DFT results

[r2SCAN] BaAu2SiTe4 in I222: formation energy = -0.6 eV atom⁻¹
[SevenNet-0 (machine-learned potential)] Li2PbSe3 in Imm2 (remark: doubtful: it relaxed to a cell whose proportions differ from the given one's by over 8%; without LO-TO splitting): ω_max(Γ) = 326 cm⁻¹
[LDA] Zr4ZnInN2 in P-6m2: density of states N(E) averaged over approximately EF ± 0.2 eV = 0.364 states/eV per atom
[AM05] PdPtSb2 in P-3m1 (remark: doubtful): average Fermi velocity = 7.299 10⁵ m/s
[HSE06] AgZnGe in F-43m: formation energy = 0.2 eV atom⁻¹
[HSE06] Hf2SnC in R3m: formation energy = -0.8 eV atom⁻¹
[PBEsol] PbB2SnO6 in R-3, ε_[0001] = +2%, uniaxial: computed smallest direct gap = 3.933 eV
[r2SCAN] InGaZnO4 in R3m, ε_[0001] = -1%, uniaxial: mean strain normal to the load axis = 0.324 %
[LDA] Mo, ε_[001] = -3%, uniaxial: basal-plane resistivity scaling figure of merit (ρ0λ) = 5.889 10⁻¹⁶ Ω m², bulk resistivity × MFP, c direction = 5.696 10⁻¹⁶ Ω m²
[SevenNet-l3i5 (machine-learned potential)] BaSiTeO6 in P-6c2: G_VRH = 47.55 GPa, Young's modulus E in the Hill approximation = 123.3 GPa, elastic stiffness coefficient c11 = 226.4 GPa, elastic stiffness coefficient c12 = 105.3 GPa, elastic stiffness coefficient c13 = 45.48 GPa, elastic stiffness coefficient c33 = 126.9 GPa
[PBEsol] TaRuAgCu in Pmmm: density of states N(E) averaged over approximately EF ± 0.2 eV = 0.737 states/eV per atom, average Fermi velocity = 3.326 10⁵ m/s, G_VRH = 58.85 GPa, Young's modulus E in the Hill approximation = 161.4 GPa, ħω_p (directional average) = 4.565 eV, ⟨ρλ⟩ (orientational average) = 10.38 10⁻¹⁶ Ω m²
[r²SCAN+SOC] Ba2AuAl2 in R-3m: formation energy = -0.5 eV atom⁻¹
[r2SCAN] La2PdSn3 in Cm: density of states N(E) averaged over approximately EF ± 0.2 eV = 0.548 states/eV per atom, ħω_p (directional average) = 1.828 eV, ⟨ρλ⟩ (orientational average) = 42.83 10⁻¹⁶ Ω m²
[r2SCAN] ScTiZr6Cu4 in I4mm, +2.4% (001) biaxial strain, out-of-plane dimension fixed: density of states N(E) averaged over approximately EF ± 0.4 eV = 0.758 states/eV per atom, E(ε) − E(0) = 15.50 meV atom⁻¹, mean in-plane stress σ∥ (positive = tensile) = 5.254 GPa
[SevenNet-0 (machine-learned potential)] Ca2Pd4SiGeBi2 in Amm2: formation energy = -0.6 eV atom⁻¹
[mBEEF] Gd6TeO12 in R-3: magnetic moment = 2.2 μ_B/atom